Simulation summary

| Compound | Case | Method | Remark | Peak cross-section of the O K-edge absorption (1st of 3 peaks) [Mb] | Peak cross-section of the O K-edge absorption (2nd of 3 peaks) [Mb] | Peak cross-section of the O K-edge absorption (3rd of 3 peaks) [Mb] |
|---|---|---|---|---|---|---|
| amorphous InGaZnO4 of low density (4.75 g/cm³) | O atom (neighbours Zn at 1.99 Å (which has 4 O), In at 2.03 Å (5 O), In at 2.08 Å (5 O)), defect-free, quenched sample 7, 1 eV broadening, energy scale calibrated to ZnO's measured peak | r²SCAN with half a core hole | not checked against measurements; a learned potential made the glass | 0.91 | 0.99 | 0.43 |